* AgCuCdSiSe4 (I-4), (103) surface, ending in Se over Si, from the bulk band edges: DFT-r2SCAN IP 5.34 eV